DFT results

NaAs$_3$O$_4$I$_2$ (space group Amm2, No. 38), under an applied pressure of 2 GPa | HSE06 hybrid DFT | volume: 17.0 Å³/atom